Simulation summary

We ran PBEsol on ScPtAgAl [F-43m] and found that its average volume per atom is 16 Å3/atom.

When TaRuNi₄ [F4̄3m] is calculated with r2SCAN, the average volume per atom is 12 Å3/atom.

We ran RS-DDH on TlIBr₆ [P1̄] and found that its calculated band gap is 2.9 eV.

When Ba2PdSe [R-3m] is calculated with LDA, the enthalpy of formation is -1.2 eV per atom.

When Hg₃CdS₂Se₂ [R3̄m] is calculated with HSE06, the calculated band gap is 0.0 eV.

When Ag₂HfS₂Se [C2/m] is calculated with PET-OMAD-S (machine-learned potential), the average volume per atom is 22 Å3/atom.

When Fe₄PtNi [P6/mmm] (ε_biax = -2% in the (0001) plane) is calculated with EAM (force field), the strain energy per atom is 13.92 meV atom⁻¹ and the mean in-plane stress σ_∥ (positive = tensile) is -10.32 GPa.

When FeRu4In5 [P4/mmm] (at 7.5 GPa) is calculated with PBEsol, the average volume per atom is 15 Å3/atom.

When Pb₆S₂SeTe₃ [C2/m] is calculated with PET-OMat-S (machine-learned potential), the enthalpy of formation is -0.5 eV per atom.

When RhAlCu₂ [Pmm2] (-3% equibiaxial strain in (001), other strain components zero) is calculated with r2SCAN, the average nearest-neighbor distance is 2.468 Å, the shortest Rh–neighbor distance in the first coordination shell is 2.498 Å and the longest Rh bond length in the first coordination shell is 2.711 Å.

We ran PBEsol on BaCu₃InS₄ [Ama2] (remark: doubtful) and found that its hole effective mass m_h* harmonically averaged over directions is 0.547 m0.

When S [Pm3̄m] (1.5 GPa) is calculated with r2SCAN, the calculated band gap is 0.0 eV. As measured, S (orthorhombic, Fddd) at ambient pressure has a band gap of 2.6 eV.